{"formula": "monoclinic ordered Cd0.75Zn0.25Se0.75Te0.25", "sg": "Cm, no. 8", "xc": "PET-OMat-S (machine-learned potential)", "remark": "without LO-TO splitting", "top zone-centre optical mode [cm⁻¹]": 182}